Computed values

PBE run on hexagonal diamond Sn (P6_3/mmc) finished: K0 = 35 GPa; vs expt.: Sn (β, I41/amd): bulk modulus 58.2 GPa (293 K)